DFT results

With optB88-vdW, we obtain for hexagonal ZrSiC2 (No. 186) ([0001] axis strained uniaxially by -0.75%) an electron band mass of 0.50 m0.

Calculations on tetragonal Ca4ZnO5 (No. 139) (ε = +1.6% along [001], all other strain components zero) with rigid-ion Morse (force field) yield an E_strain of 2.577 meV/atom and a stress along the uniaxial loading direction (positive for tension) of 3.867 GPa.